DFT results

Calculations on Sc2Se2Te [Immm, no. 71] with r2SCAN yield a bulk modulus B of 47 GPa.

With PBEsol, we obtain for Zr3Pt2NiGe3 [Imm2, no. 44] a bulk modulus B of 155 GPa.

With SevenNet-0 (machine-learned potential), we obtain for Sc2Cu2Sn [Cmmm, no. 65] a bulk modulus B of 92 GPa.

With MACE-MPA-0 (machine-learned potential), we obtain for La4In2O [I4/mmm] a bulk modulus B of 52 GPa.